Calculated properties

compound & symmetry & case & theory & remark & result \\
\hline
w-AlN & - & titanium interstitial (Tiᵢ), charge state +2, 2 unpaired electrons & hybrid DFT (HSE06) & - & on-site spring constant k_min of titanium in the most compliant direction 22.1 eV/Å²; middle eigenvalue of the on-site force-constant matrix of Ti 26.1 eV/Å²; on-site spring constant k_max of titanium in the direction of greatest stiffness 26.1 eV/Å² \\
monoclinic ZrO2 & P21/c & Cl on O's site next to interstitial F, charge +1, spin 1/2, on the O site with 3 Zr at a mean 2.09 Å, about C1 symmetry, nucleus: F with 3 Zr at 2.19 to 2.50 Å, 1 O at 2.40 Å and 1 Cl at 2.49 Å, part of the defect, 3.96 Å from the atom with the most spin & r²SCAN on HSE06 geometries & this charge is never the stable one & local spin population from Voronoi analysis 0.008 electrons \\
amorphous In-Ga oxide (In:Ga = 2:1) & - & O atom (bonded to 2 In and 1 Ga; 2.69 Å from the defect) at interstitial H (charge -1; as H on metal; nearest metals Ga at 1.6 Å, In at 2.1 Å, Ga at 3.0 Å, Ga at 3.1 Å and Ga at 3.4 Å) & DFT (r2SCAN) & not checked against measurements; a learned potential made the glass; usually not the lowest form at this charge; without the cell's charged background, about 0.2 eV higher per unit of positive charge; with the core hole its sign may differ & initial-state chemical shift of the O 1s binding energy from its mean in the defect-free film -0.69 eV; O 1s BE shift (initial state only, same atom, defective minus pristine) -0.12 eV \\
a-Ga-Zn-O (cation ratio Ga:Zn = 1:5) & - & O atom (bonded to 4 Zn; 3.55 Å from the defect) at an O vacancy (charge 0; the missing O was bonded to 4 Zn; nearest metals Zn at 1.5 Å, Zn at 1.7 Å, Zn at 2.4 Å, Zn at 2.9 Å and Zn at 3.0 Å) & DFT (r2SCAN) & not checked against measurements; a learned potential made the glass; includes a lasting rearrangement of the glass; with the core hole its sign may differ & initial-state chemical shift of the O 1s binding energy from its mean in the defect-free film -0.10 eV; O 1s BE shift (initial state only, same atom, defective minus pristine) -0.01 eV \\
Si(110) with a monolayer of H (one on each outermost Si atom) & - & etch step (*Si)(*SiH)2Si• + BCl3(g) → (*Si)(*SiH)2SiCl + BCl2(g) (the dangling bond taking Cl from BCl3), A_cell = 1.25 nm² & HSE06-D3(BJ)//r²SCAN+rVV10 with a CCSD(T) cluster correction & this method missed its lab check on barriers; semilocal DFT tends to lower or remove radicals' barriers & reaction barrier measured from the adsorbed initial state 1.14 eV; ETS (relative to separated reactants) 0.82 eV; reverse barrier height measured from the adsorbed product state 0.22 eV; overall energy barrier (largest increase from any state to a subsequent one, including desorption) 1.18 eV \\
RuAl & Pm-3m & kink in the step along [1-11] on the (110) surface, unreconstructed, from the vicinal (10 7 -2) surface with kinks 12.0 Å apart and terraces 8.9 Å wide, the sort of kink that has 0.5 fewer Al atoms than the crystal and its terraces would have, mean over the Al atoms with 12 neighbours within 3.09 Å & DFT-PBEsol & - & displacement Δz from the ideal bulk site along the outward normal of the vicinal surface 0.01 Å; average bond length change relative to bulk -0.1 % \\
amorphous In-Zn oxide (In:Zn = 1:2) & - & O atom (neighbours Zn at 1.87 Å (which has 3 O), Zn at 1.99 Å (4 O), Zn at 2.00 Å (4 O), Zn at 2.03 Å (4 O); 2.8 Å from the defect) at an O vacancy (charge +2; the missing O was bonded to 1 In and 3 Zn; nearest metals Zn at 1.6 Å, Zn at 2.2 Å, Zn at 2.2 Å, In at 3.2 Å and In at 3.3 Å) & LAK with a full core hole on r²SCAN geometries & such values missed their lab check; a learned potential made the glass; includes a lasting rearrangement of the glass & change in oxygen K-edge X-ray absorption onset energy from that of the same atom without the defect -0.13 eV; shift of the intensity-weighted mean energy of the O K-edge absorption vs. the same atom with the defect absent -0.01 eV \\
dissociation of adsorbed SiH₂F into adsorbed SiH₂ and F on Pt(111) & - & - & optB88-vdW//rev-vdW-DF2 & not checked against measurements & reaction energy E_rxn, non-interacting separate adsorbates 1.46 eV \\
clean Ti(0001) single-crystal surface & - & ordered monolayer of the thiol C18H38S (R-SH → RS* + ½ H2, R = octadecyl) & BEEF-vdW on rev-vdW-DF2 geometries & not checked against measurements; r2SCAN+rVV10's magnetism here may be an artefact; a small difference, which magnifies errors; at one density or more, without spin, though the layer may be magnetic & ΔE per added molecule (3.85 → 4.49 molecules/nm², ΔE < 0 favorable) -3.7 eV; ΔE per added molecule (4.49 → 5.39 molecules/nm², ΔE < 0 favorable) -2.2 eV \\
gas-phase e⁻ + MoCl₅(OC4H8) → MoCl₅ + [OC4H8]⁺ + 2 e⁻ & - & thf: tetrahydrofuran & B2GP-PLYP-D3(BJ)//ωB97X-D3(BJ) & not checked against measurements & thermochemical onset at 0 K 10.30 eV \\
an extra He atom in amorphous Ta2N & - & in one cell, at the most stable site, with nearby atoms N 2.24, Ta 2.25, N 2.42, N 2.45, N 2.50, Ta 2.81 Å away, without zero-point energy & DFT (r2SCAN) & not checked against measurements; a cell of the glass isn't fully settled; a learned potential made the glass & solution energy of helium at the most stable site per atom, w.r.t. He gas 1.23 eV \\
O2 adsorbed on zinc-blende ZnS(110), with one H2S for each top Zn, a third of them split into SH and H & - & coverage 0.82 per nm², reacted: split into OH2 (with H2 from the surface, on Zn) and O (on S), 1 O-O bond opened & HSE06-D3//r²SCAN+rVV10 & not checked against measurements; other products may be lower & adsorption energy with surface reaction, referenced to the gas-phase molecule (exothermic negative) -2.74 eV \\
WSe₂ (tungsten selenide) & P6₃/mmc, #194 & polytype 2H, tensile axis [101̄0], other σij = 0 & optB88-vdW & the same calculation in r2SCAN+rVV10 missed its lab check & tensile σ_ideal (first true-stress peak) 21.7 GPa \\
N at the Σ5 (310)/[001] symmetric tilt GB in body-centred cubic W & - & one solute per 0.79 nm² of boundary area & DFT (r2SCAN) & this method missed its lab check & impurity segregation energy at the preferred site with respect to an interstitial position in bulk W (negative = exothermic) -2.39 eV \\
Li on Ta's site in amorphous Ta39Al14N47 & - & mean over sites & PBEsol on r²SCAN geometries & not checked against measurements; a learned potential made the glass & substitutional defect formation energy (bulk Li and bulk Ta reservoirs) 0.57 eV \\
vacant O site near the boundary between Al₂SiO₅ and GaN(0001) & - & 1.1 Å into the amorphous Al2SiO5 from interface 2, the N face, (000-1), of GaN against Al2SiO5, total charge 0, reaction: among the atoms of the O vacancy + H2, a step that breaks Al-Si and H-H and forms Al-H, Al-H, Al-H, O-Si and Si-H & RPBE & one path at one site in one model; not checked against measurements & reaction energy ΔEr (EFS − EIS) -0.08 eV \\